DFT results

crystal  functional  remark  dissociation energy at 0 K [eV]
gas-phase dissociation BH(AsH3)⁺ (rearranged) → BH + AsH3⁺  ωB97M-V//ωB97X-D3(BJ)  not checked against measurements  3.79
gas-phase elimination of atomic chlorine from ReOCl2⁺ yielding ReOCl⁺  ωB97M-V//ωB97X-D3(BJ)  not checked against measurements; a ground state's spin is unsure  4.22
gas-phase elimination of atomic oxygen from GaOF⁺ yielding GaF⁺  ωB97M-V//ωB97X-D3(BJ)  not checked against measurements  2.77
F⁻ formation from gas-phase TeF3⁻ by neutral loss of TeF2  ωB97M-V//ωB97X-D3(BJ)  not checked against measurements  2.91
the gas-phase dissociation ZnMe(NHtBu)⁺ → Zn(NHtBu)⁺ + CH3  ωB97M-V//ωB97X-D3(BJ)  not checked against measurements  3.03
gas-phase dissociation Pd(allyl)2⁺ → Pd(allyl)⁺ + allyl  ωB97M-V//ωB97X-D3(BJ)  not checked against measurements  1.85
the gas-phase dissociation SnH2(AsH3)⁻ → SnH2⁻ + AsH3  ωB97M-V//ωB97X-D3(BJ)  not checked against measurements  0.10
the gas-phase dissociation BCl3(PH3)⁻ → BCl2(PH3) + Cl⁻  ωB97M-V//ωB97X-D3(BJ)  not checked against measurements  1.48
the gas-phase dissociation CuCp(N2)⁺ → Cu(N2)⁺ + Cp  ωB97M-V//ωB97X-D3(BJ)  not checked against measurements; a structure keeps a stray imaginary mode  2.48
NH2 neutral loss (GeH2(NH2)⁻ → GeH2⁻, gas phase)  ωB97M-V//ωB97X-D3(BJ)  not checked against measurements  2.87
gas-phase dissociation MoMeF⁻ → MoMe⁻ + F  ωB97M-V//ωB97X-D3(BJ)  not checked against measurements; a ground state's spin is unsure  5.57
gas-phase dissociation Mo(iPrCp)H2⁻ → MoH2 + iPrCp⁻  ωB97M-V//ωB97X-D3(BJ)  not checked against measurements; a ground state's spin is unsure  2.91